{"formula": "low-density amorphous structure of InGaZnO4 at 5.53 grams per cubic centimetre", "case": "In atom (neighbours O at 2.09, 2.17, 2.20 and 2.21 Å; nearest metal Zn at 2.85 Å; 1.83 Å from the defect) with the most spin in its sphere at an O vacancy holding one H (charge 0; as H on metal; the missing O was bonded to 3 In and 1 Zn; nearest metals In at 1.8 Å, Zn at 2.2 Å, In at 2.5 Å, In at 2.7 Å and In at 2.8 Å)", "xc": "HSE06 on r²SCAN geometries", "remark": "a learned potential made the glass; it may ionize in a larger cell; this form is never the stable one in HSE06", "s contribution to the local spin moment in the PAW sphere [electrons]": 0.099, "l = 1 projected spin population in the atom's PAW augmentation sphere [electrons]": 0.075, "d spin density integrated over the atom's PAW sphere [electrons]": 0.016}
{"formula": "Ru (0001), bare", "case": "HfCl4 adsorbed on a full inhibitor layer of pyridine (bound by pyridine → pyridine*; 2.5 per nm²), supercell area of 1.57 nm²", "xc": "transition-state theory on r²SCAN+rVV10", "remark": "not checked against measurements; the inhibitors move aside, over an unknown barrier; with estimated vibrations", "molecular desorption activation energy from the local Arrhenius slope at 250 °C [eV]": 1.40, "log10 of the desorption prefactor of the molecularly adsorbed species in s⁻¹ at 250 °C": 17.6, "log10 of the first-order rate constant for molecular desorption in s⁻¹ at 150 °C": 0.9, "log10 of the first-order rate constant for molecular desorption in s⁻¹ at 250 °C": 4.1, "log10 of the first-order rate constant for molecular desorption in s⁻¹ at 350 °C": 6.3}
{"formula": "low quartz (silicon(IV) oxide)", "case": "carbon incorporated on the silicon sublattice adjacent to potassium at an interstitial site, charge 0, C1 symmetry, local vibrational mode: the 2nd highest of 3, in a phonon gap", "xc": "PBEsol at r²SCAN's lattice", "remark": "its lab check passed, but had no case like this", "harmonic vibrational frequency [cm^-1]": 1029}